Simulation summary

Q: What does r²SCAN give for In2 S5 Sn1 (P1)?
A: The ΔE_f is -0.55 eV atom⁻¹.

Q: What does MACE-MPA-0 (machine-learned potential) give for MgH4O2BrCl (Cm) (remark: doubtful)?
A: The ΔE_f is -1.46 eV atom⁻¹.

Q: What does RS-DDH give for Cd1 P2 Si1 (I4̄2d) (ε_[110] = +3.6%, uniaxial)?
A: The calculated lowest direct band-gap energy E_dir is 1.676 eV.
As measured, unstrained Cd1 P2 Si1 (I-42d) has a smallest direct gap of 2.71 eV (300 K, reflectance spectra).

Task: estimate the PBEsol result for F6 Ni1 Sc1 (R3̄) (P = 3 GPa) (remark: doubtful; without LO-TO splitting).
Answer: highest phonon wavenumber at q = 0 (without LO–TO splitting) 607 cm-1